DFT results

Crystal  Case  Method  Remark  Quadrupole coupling C_Q of ⁶⁷Zn [MHz]
a-InGaZnO4 at a low density of 4.75 g/cm³  Zn atom (bonded to 4 O at 1.91 to 2.05 Å), quenched sample no. 2, free of defects  HSE06 on r2SCAN geometries  such values missed their lab check; a learned potential made the glass  -19.3